Simulation summary

When Sn3Si6C in Imm2 (biaxial ε∥ = +3%, (001) plane) is calculated with HSE12s, the calculated band-gap energy is 0.00 eV.